{"formula": "zircon-type ZrSiO4", "case": "Ag_i defect", "xc": "r2SCAN with HSE06 band edges", "remark": "a lower state may be missing; the carriers may be the host's own; such peaks were too low in GaN", "Eem (radiative e⁻ capture, initial charge +2) [eV]": 3.88}
{"formula": "orthorhombic MgO2Zn", "sg": "Pmc2_1", "case": "W_Mg defect, ordered phase of the alloy", "xc": "r2SCAN with HSE06 band edges", "remark": "an unsure finite-size correction; such peaks were too low in GaN", "Eem (radiative e⁻ capture, initial charge +3) [eV]": 0.99}